* monoclinic Y2Au3Si2 in #12: r2SCAN states at Fermi level with spin-orbit coupling 0.29 per eV per atom
* hexagonal ZrCuSn in #186: r2SCAN states at Fermi level with spin-orbit coupling 0.38 per eV per atom
* La2Pt4Ga3Al in P-4m2: r2SCAN states at Fermi level with spin-orbit coupling 0.72 per eV per atom
* cubic TiMnRhSn in #216: r2SCAN states at Fermi level with spin-orbit coupling 0.66 per eV per atom